Calculated properties

ordered CrTiHf0.5Zr0.5N3 in C2, #5; MACE-MPA-0 (machine-learned potential); formation enthalpy -1.29 eV atom⁻¹
zirconium nitride in P6_3/mmc, #194; DFT-r2SCAN (remark: doubtful: it includes the strain energy of another functional's geometry); formation enthalpy -1.90 eV atom⁻¹ [measured: ZrN (fcc metal lattice, Fm-3m): formation enthalpy = -365.3 kJ/mol (298 K)]
ordered PtGe0.5Si0.5 in Pmn2_1, #31; DFT (LDA) (remark: doubtful: it includes the strain energy of another functional's geometry); formation enthalpy -0.61 eV atom⁻¹
niobium arsenide in I4_1md, #109; rSCAN (remark: doubtful: it includes the strain energy of another functional's geometry); formation enthalpy -0.81 eV atom⁻¹
rutile-type silica; SevenNet-l3i5 (machine-learned potential); formation enthalpy -2.60 eV atom⁻¹ [measured: formation enthalpy = -874.4 kJ/mol (stishovite, 298 K)]
Sc3Al2InN6 in Cm, #8; PET-MAD-S 1.6+D3(BJ) (machine-learned potential); formation enthalpy -1.56 eV atom⁻¹
ordered MoS1.5Se0.5 in C2/m, #12; DFT (LDA); formation enthalpy -1.00 eV atom⁻¹
ordered Cs0.5Rb0.5LaSi4 in C2, #5; PET-OMat-S (machine-learned potential); formation enthalpy -0.12 eV atom⁻¹